Calculated properties

1. an isolated pair of neutral Be atoms, lowest electronic state found, spin-unrestricted: scalar-relativistic r2SCAN expectation value of S² (2 Å apart) 0.74, expectation value of S² (2.2 Å apart) 0.68
2. isolated system of one neutral chromium atom and one neutral nickel atom, lowest electronic state found, unrestricted calculation: scalar-relativistic r2SCAN expectation value of S² (0.25 Å apart) 6.01, expectation value of S² (0.3 Å apart) 2.01, expectation value of S² (0.35 Å apart) 2.01, expectation value of S² (0.4 Å apart) 2.01, expectation value of S² (0.45 Å apart) 0.00, expectation value of S² (0.5 Å apart) 0.00
3. isolated system of one neutral fluorine atom and one neutral tungsten atom, lowest electronic state found, unrestricted calculation: scalar-relativistic r2SCAN expectation value of S² (0.5 Å apart) 0.75, expectation value of S² (0.6 Å apart) 0.75, expectation value of S² (0.7 Å apart) 0.75, expectation value of S² (0.8 Å apart) 0.75, expectation value of S² (0.9 Å apart) 0.76, expectation value of S² (1 Å apart) 0.76
4. isolated system of one neutral magnesium atom and one neutral lead atom, lowest electronic state found, unrestricted calculation: scalar-relativistic r2SCAN expectation value of S² (0.25 Å apart) 0.00, expectation value of S² (0.3 Å apart) 0.00, expectation value of S² (0.35 Å apart) 0.00, expectation value of S² (0.4 Å apart) 0.00, expectation value of S² (0.45 Å apart) 0.00, expectation value of S² (0.5 Å apart) 0.00